First-principles data

Task: estimate the r2SCAN+rVV10 result for C20H14CuN10O14S4 (P-1).
Answer: mean atoms-in-molecules (AIM) basin volume for Cu 9.3 Å3, mean atoms-in-molecules (AIM) basin volume for C 8.9 Å3, mean atoms-in-molecules (AIM) basin volume for O 16.3 Å3, mean atoms-in-molecules (AIM) basin volume for N 9.3 Å3, mean atoms-in-molecules (AIM) basin volume for H 6.0 Å3 and mean atoms-in-molecules (AIM) basin volume for S 24.6 Å3